r2SCAN+SOC predicts that neutral Va_Al (next to 5 Cu and 3 Ru) in RuCu₈Al₃ in P3m1 (48-atom supercell, referenced to the pure elements) (remark: doubtful: it includes the strain energy of another functional's geometry) has a formation energy of 2.21 eV.
r²SCAN predicts that Bi_Sc (12-fold site) in Sc₃AsTe in P2₁/m (1 in every 18 substituted) has a density of states within about 0.4 eV of the Fermi level of 0.698 states/eV per atom.
optB86b-vdW gives neutral Geᵢ in Ca₂Ir₃PdGe₄ in P4̄m2 (30-atom supercell, referenced to the pure elements) (remark: doubtful: it includes the strain energy of another functional's geometry) a formation energy of 2.21 eV.
PET-OMAD-S (machine-learned potential) predicts that chalcopyrite CuAlSe₂ has a shear modulus (Hill average) of 26.61 GPa, a Young's modulus (Hill average) of 70.87 GPa, an elastic constant C11 of 91.69 GPa, an elastic constant C12 of 58.41 GPa, an elastic constant C13 of 60.17 GPa and an elastic constant C33 of 91.28 GPa.
r2SCAN+D3(BJ) gives a (1 0 1)-oriented surface of Sc₂GaSn₃ in I4₁/amd (8.2 Å thick film) a surface energy of 1.28 J/m2.
LDA gives the (10-10) surface of Ti2GaC MAX phase in P63/mmc (5.3 Å film) a work function of 4.38 eV.
r²SCAN predicts that Ga₃PAs₂ in Pm has a formation energy of -0.47 eV/atom.
r²SCAN gives Ni_Ga in InGaO₃ II (1 in every 8 substituted) a lattice constant a of 3.328 Å, a lattice constant c of 11.95 Å, a mean distance from the doped site to its 5 nearest neighbours of 1.914 Å and a change in volume per atom of -0.369 %.
r²SCAN gives MgCu2SiTe3S in Pc a calculated band gap of 1.16 eV.
r²SCAN predicts that Ge_Bi in LaBiO₄ in P2₁/c (1 in every 4 substituted) has a lattice constant a of 7.786 Å, a lattice constant b of 5.669 Å, a lattice constant c of 7.945 Å, a mean distance from the doped site to its 6 nearest neighbours of 1.930 Å and a change in volume per atom of -3.454 %.
AM05 predicts that Mn_Ni (site 3 of 3) in La₂Ni₃P₄ in P4̄m2 (1 in every 12 substituted) (remark: doubtful: it includes the strain energy of another functional's geometry) has a substitution energy of 1.28 eV.
HSE predicts that BaIrO₃ in C2/c has a density of states within about 0.4 eV of the Fermi level of 0.356 states/eV per atom.